Simulation summary

ZnAl2Se4 (space group P-42c), element: Al; DFT-PBEsol (remark: with PBEsol standing in); average ²⁷Al isotropic chemical shielding σ_iso 447 ppm